Q: What does GGA-PBE give for HfNbV2O8 in C2/m (+1.2% biaxial strain in the (100) plane) (remark: doubtful)?
A: The average DOS within approximately ±0.4 eV of the Fermi level is 0.500 states/eV per atom and the near-E_F spin polarization is 98.71 %.